Simulation summary

crystal  system  functional  remark  result
amorphous In-Zn oxide (In:Zn = 2:1)  O atom (neighbours In at 2.12 Å (which has 5 O), In at 2.13 Å (5 O), In at 2.42 Å (5 O), In at 2.49 Å (6 O); 2.44 Å from the defect) at an O vacancy (charge +2; the missing O was bonded to 4 In; nearest metals In at 2.4 Å, In at 2.4 Å, In at 2.7 Å, In at 2.9 Å and Zn at 3.6 Å), 1 eV broadening, energy scale calibrated to ZnO's measured peak  r²SCAN with half a core hole  not checked against measurements; a learned potential made the glass  absolute height of the 1st of 3 peaks in the oxygen K-edge absorption spectrum 1.11 Mb; X-ray absorption cross-section σ at the 2nd of 3 O K-edge peaks 0.83 Mb; O K-edge XAS peak height (absolute cross section, 3rd of 3 peaks) 0.42 Mb
amorphous Ga-Zn oxide (Ga:Zn = 2:1)  O atom (neighbours Ga at 1.93 Å (which has 4 O), Ga at 2.01 Å (4 O), Zn at 2.10 Å (4 O), Zn at 2.12 Å (4 O); 2.54 Å from the defect) at an O vacancy (charge +2; the missing O was bonded to 2 Ga and 1 Zn; nearest metals Ga at 2.0 Å, Ga at 2.4 Å, Zn at 2.9 Å, Ga at 3.0 Å and Zn at 3.7 Å), 1 eV broadening, energy scale calibrated to ZnO's measured peak  LAK with a full core hole on r²SCAN geometries  not checked against measurements; a learned potential made the glass; includes a lasting rearrangement of the glass  absolute height of the 1st of 3 peaks in the oxygen K-edge absorption spectrum 1.89 Mb; X-ray absorption cross-section σ at the 2nd of 3 O K-edge peaks 0.71 Mb; O K-edge XAS peak height (absolute cross section, 3rd of 3 peaks) 0.46 Mb
a-InGaZnO (In:Ga:Zn = 1:4:1)  O atom (neighbours Ga at 1.97 Å (which has 6 O), In at 2.12 Å (6 O), Ga at 2.16 Å (5 O), In at 2.16 Å (6 O)), defect-free, melt-quenched sample 3, broadened by 1 eV, energy scale aligned to the experimental peak of ZnO  LAK with a full core hole on r²SCAN geometries  not checked against measurements; a learned potential made the glass  absolute height of the 1st of 3 peaks in the oxygen K-edge absorption spectrum 1.07 Mb; X-ray absorption cross-section σ at the 2nd of 3 O K-edge peaks 0.77 Mb; O K-edge XAS peak height (absolute cross section, 3rd of 3 peaks) 0.74 Mb
low-density amorphous structure of InGaZnO$_{4}$ at 4.75 grams per cubic centimetre  O atom (neighbours Ga at 1.88 Å (which has 4 O), Ga at 1.91 Å (4 O), In at 2.29 Å (5 O); 2.28 Å from the defect) at an O vacancy (charge +2; the missing O was bonded to 2 In and 1 Ga; nearest metals In at 1.9 Å, In at 2.5 Å, Ga at 2.7 Å, Ga at 3.4 Å and In at 3.8 Å), 1 eV broadening applied, energy calibrant: measured ZnO peak  r²SCAN with half a core hole  not checked against measurements; a learned potential made the glass  absolute height of the 1st of 2 peaks in the oxygen K-edge absorption spectrum 1.20 Mb; X-ray absorption cross-section σ at the 2nd of 2 O K-edge peaks 0.94 Mb
amorphous In-Zn-O with In:Zn = 1:1  O atom (neighbours In at 2.09 Å (which has 5 O), Zn at 2.11 Å (5 O), In at 2.12 Å (5 O), In at 2.19 Å (6 O)), defect-free, melt-quenched sample 6, broadened by 1 eV, energy scale aligned to the experimental peak of ZnO  r²SCAN with a full core hole  not checked against measurements; a learned potential made the glass  absolute height of the 1st of 2 peaks in the oxygen K-edge absorption spectrum 1.09 Mb; X-ray absorption cross-section σ at the 2nd of 2 O K-edge peaks 0.66 Mb
amorphous In-Ga-O with In:Ga = 1:2  O atom (neighbours Ga at 1.84 Å (which has 4 O), In at 2.03 Å (4 O), In at 2.23 Å (4 O); 3.54 Å from the defect) at an O vacancy (charge 0; the missing O was bonded to 1 In and 2 Ga; nearest metals In at 1.6 Å, Ga at 1.7 Å, Ga at 2.4 Å, Ga at 3.2 Å and Ga at 3.7 Å), 1 eV broadening applied, energy calibrant: measured ZnO peak  r²SCAN with half a core hole  not checked against measurements; a learned potential made the glass  absolute height of the 1st of 3 peaks in the oxygen K-edge absorption spectrum 0.89 Mb; X-ray absorption cross-section σ at the 2nd of 3 O K-edge peaks 0.86 Mb; O K-edge XAS peak height (absolute cross section, 3rd of 3 peaks) 0.95 Mb
amorphous In-Zn-O with In:Zn = 5:1  O atom (neighbours In at 2.12 Å (which has 5 O), In at 2.19 Å (4 O), In at 2.33 Å (5 O), Zn at 2.37 Å (4 O); 2.43 Å from the defect) at an O vacancy (charge +2; the missing O was bonded to 3 In; nearest metals In at 2.3 Å, In at 2.5 Å, In at 2.8 Å, In at 3.2 Å and In at 3.2 Å), 1 eV broadening applied, energy calibrant: measured ZnO peak  r²SCAN with a full core hole  not checked against measurements; a learned potential made the glass  absolute height of the 1st of 2 peaks in the oxygen K-edge absorption spectrum 1.28 Mb; X-ray absorption cross-section σ at the 2nd of 2 O K-edge peaks 0.42 Mb
a-Ga$_{2}$O$_{3}$  O atom (neighbours Ga at 1.84 Å (which has 4 O), Ga at 1.86 Å (5 O), Ga at 2.04 Å (5 O)), defect-free, melt-quenched sample 5, broadened by 1 eV, energy scale aligned to the experimental peak of ZnO  r²SCAN with a full core hole  not checked against measurements; a learned potential made the glass  absolute height of the 1st of 3 peaks in the oxygen K-edge absorption spectrum 1.41 Mb; X-ray absorption cross-section σ at the 2nd of 3 O K-edge peaks 0.81 Mb; O K-edge XAS peak height (absolute cross section, 3rd of 3 peaks) 0.71 Mb